According to r2SCAN+rVV10, monoclinic Bi$_4$Te$_5$S(010) in Cm has an E$_{surf}$ of 0.57 J/m².
According to r2SCAN meta-GGA, the (11-20) surface of YNi5 in P6/mmm has an E$_{surf}$ of 2.16 J/m².